{"formula": "orthorhombic Cs2AgI3", "sg": "No. 62", "xc": "r2SCAN+rVV10", "electron mass (along b) [m_e]": 0.27, "electron mass (along a) [m_e]": 0.46, "electron mass (along c) [m_e]": 0.46}
{"formula": "tetragonal BaPtGeSi2", "sg": "No. 107", "xc": "r²SCAN", "elastic constant (C11) [GPa]": 160, "elastic constant (C12) [GPa]": 59.8, "elastic constant (C13) [GPa]": 53.3, "elastic constant (C33) [GPa]": 141, "elastic constant (C44) [GPa]": 58.2, "elastic constant (C66) [GPa]": 51.3}